Relaxed structures from a DFT study of one impact of a neutral 50 eV Ar atom on bare Si(100), with buckled dimers (p(2×2)); on a line that passes 1.52 Å from Si 0.7 Å below the top and 1.34 Å from Si 1.4 Å below the top

They can include metastable forms, forms that only their symmetry keeps from distorting, and reference structures, such as a clean host or a free molecule. Many lattices were held, and may come from another functional. Learned potentials proposed many of the starting structures, and made any amorphous part.

A slab after an impact (32 H and 143 Si atoms), relaxed in r2SCAN with the first 64 atoms held:
175
Lattice="10.8715 10.8715 0 -10.8715 10.8715 0 0 0 25.9" pbc="T T F"
H -1.903 3.509 2
H 3.515 3.532 2.007
H -0.791 4.62 2
H 4.622 4.638 2.007
H -4.622 6.233 2.007
H 0.791 6.251 2
H -3.515 7.339 2.007
H 1.903 7.362 2
H -7.338 8.945 2
H 3.533 8.945 2
H -1.92 8.968 2.007
H 8.951 8.968 2.007
H -6.227 10.056 2
H -0.814 10.074 2.007
H 4.644 10.056 2
H 10.057 10.074 2.007
H -10.057 11.669 2.007
H -4.644 11.687 2
H 0.814 11.669 2.007
H 6.227 11.687 2
H -8.951 12.775 2.007
H -3.533 12.798 2
H 1.92 12.775 2.007
H 7.338 12.798 2
H -1.903 14.381 2
H 3.515 14.404 2.007
H -0.791 15.492 2
H 4.621 15.51 2.007
H -4.622 17.105 2.007
H 0.791 17.123 2
H -3.515 18.211 2.007
H 1.903 18.234 2
Si 0 0 2.928
Si -2.718 2.718 2.928
Si 2.718 2.718 2.928
Si -5.436 5.436 2.928
Si 0 5.436 2.928
Si 5.436 5.436 2.928
Si -8.154 8.154 2.928
Si -2.718 8.154 2.928
Si 2.718 8.154 2.928
Si 8.154 8.154 2.928
Si -5.436 10.872 2.928
Si 0 10.872 2.928
Si 5.436 10.872 2.928
Si -2.718 13.589 2.928
Si 2.718 13.589 2.928
Si 0 16.307 2.928
Si -1.359 1.359 4.287
Si -4.077 4.077 4.287
Si 1.359 4.077 4.287
Si -6.795 6.795 4.287
Si -1.359 6.795 4.287
Si 4.077 6.795 4.287
Si -9.513 9.513 4.287
Si -4.077 9.513 4.287
Si 1.359 9.513 4.287
Si 6.795 9.513 4.287
Si -6.795 12.231 4.287
Si -1.359 12.231 4.287
Si 4.077 12.231 4.287
Si -4.077 14.948 4.287
Si 1.359 14.948 4.287
Si -1.359 17.666 4.287
Si -0.004 2.71 5.638
Si -2.716 5.42 5.608
Si 2.726 5.442 5.638
Si -5.438 8.151 5.647
Si 0.008 8.157 5.613
Si -8.16 10.87 5.612
Si -2.716 10.878 5.645
Si 2.707 10.878 5.647
Si -5.435 13.6 5.605
Si 5.43 13.597 5.641
Si -2.712 16.304 5.649
Si 0.009 19.015 5.642
Si 5.432 8.16 5.673
Si 8.156 10.864 5.668
Si -0.002 13.59 5.671
Si 2.716 16.302 5.662
Si -1.383 4.071 6.969
Si -4.069 6.747 6.958
Si 1.361 6.821 6.966
Si -6.822 9.525 6.971
Si -1.329 9.509 6.968
Si 4.055 9.541 7.027
Si -9.505 12.209 6.969
Si 1.363 12.221 7.038
Si 6.769 12.245 7.005
Si -4.089 12.273 6.96
Si -6.769 14.947 6.963
Si -1.374 14.95 7.037
Si 4.07 14.933 7.025
Si -4.051 17.66 7.021
Si 1.349 17.661 7.025
Si -1.336 20.353 7.018
Si -0.008 5.446 8.267
Si -2.676 8.095 8.252
Si -5.492 10.952 8.268
Si -8.144 13.59 8.276
Si 8.128 13.61 8.348
Si -5.405 16.264 8.347
Si -5.415 5.42 8.361
Si -8.144 8.162 8.362
Si 2.673 8.179 8.366
Si -10.814 10.833 8.35
Si -0.007 10.845 8.391
Si 5.397 10.927 8.392
Si -2.766 13.59 8.388
Si 2.729 13.571 8.415
Si -0.018 16.313 8.402
Si -2.678 18.996 8.408
Si -4.083 9.521 9.406
Si -1.331 1.36 9.598
Si 1.361 4.091 9.557
Si 4.079 6.779 9.601
Si -6.735 6.831 9.685
Si -1.324 6.767 9.669
Si 6.807 9.558 9.652
Si -1.425 12.184 9.699
Si -6.841 12.281 9.706
Si 1.355 14.946 9.724
Si -9.471 9.486 9.788
Si 1.331 9.507 9.821
Si -4.105 14.922 9.824
Si 6.776 14.941 9.778
Si 4.072 12.258 9.876
Si -1.353 17.627 9.86
Si 0.044 2.72 10.881
Si 2.717 5.409 10.911
Si 5.441 8.15 10.933
Si -5.338 8.298 10.914
Si -2.84 10.735 10.927
Si 8.213 10.895 10.984
Si -0.06 13.573 11.024
Si 2.78 16.313 11.016
Si -2.72 5.496 11.058
Si -0.076 8.115 11.148
Si -8.1 10.893 11.123
Si 2.694 10.851 11.232
Si -5.527 13.567 11.19
Si 0.039 19.015 11.197
Si 5.486 13.616 11.28
Si -2.753 16.255 11.252
Si -1.284 4.106 12.293
Si -3.828 7.173 12.308
Si -4.357 11.852 12.334
Si 1.264 1.358 12.359
Si 1.403 6.727 12.401
Si -1.88 9.073 12.371
Si -6.301 9.949 12.364
Si 3.995 4.217 12.48
Si 6.629 6.78 12.464
Si 4.232 9.513 12.463
Si 9.567 9.618 12.464
Si 1.185 12.2 12.471
Si 6.912 12.152 12.536
Si -1.505 14.68 12.545
Si 4.198 15.185 12.538
Si 1.551 17.699 12.458
Si -7.127 7.812 13.062
Si -1.026 11.208 13.071
Si 3.446 7.457 13.204
Si 7.523 8.807 13.166
Si 0.55 15.682 13.231
Si -1.868 2.09 13.303
Si 2.186 14.171 13.357
Si 2.18 3.125 13.585
Si 0.367 5.006 13.638
Si -5.611 6.211 13.683
Si -2.559 12.79 13.709
Si 5.974 10.394 13.813
Si -0.303 0.41 13.888
Si 4.97 5.853 13.898
Si 0.38 3.142 15.01
